{"formula": "RhYTe", "sg": "F-43m, cubic", "case": "temperature: 600, bands: hse06, carriers: holes, doping: 19", "xc": "strained cells' stresses (r2SCAN+rVV10)", "longitudinal modulus M passed to AMSET [GPa]": 177}
{"formula": "Sc3Au3Sb4", "sg": "I-43d", "case": "temperature: 300, bands: hse06, carriers: holes, doping: 19", "xc": "strained cells' stresses (r2SCAN)", "longitudinal modulus M passed to AMSET [GPa]": 137}